First-principles data

## ordered Zr0.25Hf0.75O2 (Cmmm)
LDA results
harmonic mean of the directional hole effective masses: 2.232 mₑ

## Cd1 Te3 Zn2 (P3m1), +2% [1-100] uniaxial strain, lateral dimensions fixed
PBE results
harmonic mean of the directional hole effective masses: 0.165 mₑ
energy difference ΔE with respect to the unstrained lattice: 2.560 meV atom⁻¹
uniaxial stress σ (positive in tension): 1.277 GPa

## Hf1 K2 Mg1 O4 (C2/m), -2% [001] uniaxial strain
PBE results
remark: doubtful
harmonic mean of the directional hole effective masses: 1.964 mₑ

## Al1 B3 P4 (P-43m), +4.5% [111] uniaxial strain
PW91 results
harmonic mean of the directional hole effective masses: 0.315 mₑ

## ordered W0.25Mo0.75S2, ultrathin sheet, uniaxial strain of +3% parallel to the shortest primitive vector
PBEsol results
harmonic mean of the directional hole effective masses: 2.809 mₑ
energy difference ΔE with respect to the unstrained lattice: 9.668 meV atom⁻¹
uniaxial stress as force per unit width (positive for tension): 3.613 N/m

## layered α-lithium metaaluminate, biaxial ε∥ = +0.75%, (0001) plane
PBEsol results
harmonic mean of the directional hole effective masses: 1.742 mₑ
energy difference ΔE with respect to the unstrained lattice: 1.178 meV atom⁻¹
mean in-plane stress σ∥ (positive = tensile): 3.597 GPa

## In3BP4 (P-43m)
LDA results
harmonic mean of the directional hole effective masses: 0.450 mₑ

## ZrO2 (P42/nmc), +1.12% shear strain between [110] and [001]
GLLB-SC results
remark: doubtful
harmonic mean of the directional hole effective masses: 1.632 mₑ

## cubic perovskite lead metastannate (Pm-3m)
PBE results
remark: doubtful
harmonic mean of the directional hole effective masses: 1.524 mₑ

## I4 Pb1 Sn1 (P2/m)
PBE+rVV10L results
harmonic mean of the directional hole effective masses: 0.803 mₑ

## S2 Sc1 Tl1 (P63/mmc)
r2SCAN results
harmonic mean of the directional hole effective masses: 0.349 mₑ

## Fe1 O6 Sb2 Sc1 (R3m)
PBEsol results
harmonic mean of the directional hole effective masses: 1.264 mₑ
maximum site-projected spin moment: 3.956 Bohr magnetons

## Br1 F1 Na1 (I4/mmm)
PBEsol results
harmonic mean of the directional hole effective masses: 1.025 mₑ

## SbNbC2, sheet, +1.2% uniaxial strain in its plane, at right angles to a shortest lattice vector
GLLB-SC results
harmonic mean of the directional hole effective masses: 0.741 mₑ

## Ba1 Cd2 P2 (P-3m1), biaxial ε∥ = +0.8%, (0001) plane
LDA results
harmonic mean of the directional hole effective masses: 0.150 mₑ
energy difference ΔE with respect to the unstrained lattice: 1.168 meV atom⁻¹
mean in-plane stress σ∥ (positive = tensile): 1.045 GPa

## YAl2InN4 (I-4m2)
PBEsol results
harmonic mean of the directional hole effective masses: 0.356 mₑ

## B2NP (Pmm2)
PBE+D3(BJ) results
harmonic mean of the directional hole effective masses: 0.538 mₑ

## SnGeS2 (Cmc21)
LDA results
harmonic mean of the directional hole effective masses: 0.339 mₑ

## 3C-silicon carbide (F-43m), +3.6% [001]/[110] shear strain
GFN1-xTB (tight binding) results
harmonic mean of the directional hole effective masses: 0.758 mₑ
energy difference ΔE with respect to the unstrained lattice: 8.085 meV atom⁻¹
tangential stress: 6.376 GPa
lab value: unstrained SiC (3C, F-43m): hole mass 0.45 m_e

## Ge1 Mg1 O2 (Cmc21), +0.75% [010] uniaxial strain
LDA results
harmonic mean of the directional hole effective masses: 0.975 mₑ

## Ca1 Cd1 O4 Zn2 (Amm2), biaxial ε∥ = +3%, (010) plane
PBEsol+SOC results
harmonic mean of the directional hole effective masses: 0.517 mₑ

## Cu7 In1 O4 (C2/m), +3.6% biaxial strain parallel to (001), zero out-of-plane strain
PBE results
harmonic mean of the directional hole effective masses: 1.651 mₑ

## As1 N1 Sc2 (Cm)
PBEsol results
harmonic mean of the directional hole effective masses: 0.482 mₑ

## Li2 Mg1 O6 Si2 (R-3)
PBE+D3 results
harmonic mean of the directional hole effective masses: 2.660 mₑ